Computed values

- K2VBr3F (Immm), on the lattice of K2VCl3F: PBEsol density of states within about 0.2 eV of the Fermi level 0.221 states/eV per atom, spin polarisation near the Fermi level 100 %, largest spin moment on one atom 2.248 μB
- Ta3Ir (Pm-3n): HSE06 (remark: without LO-TO splitting) highest zone-center phonon 286 cm-1
- RhTiZr2 (P4/mmm): r²SCAN (remark: without LO-TO splitting) highest zone-center phonon 234 cm-1
- KAg3ZrSe4 (P-43m): LDA calculated band gap 0.89 eV